We ran HSEsol on Ba2B10O17 (P-1) (remark: it relaxed far from the starting structure) and found that its theoretical least direct gap is 7.58 eV.
In the lab, TlBr (Pm-3m) shows a formation enthalpy of -173.2 kJ/mol (298.15 K). When CsCl-type TlBr (Pm-3m) is calculated with PET-OMATPES (a learned potential that was trained on r²SCAN), at its own relaxed structure and not DFT's, the formation energy is -0.98 eV per atom.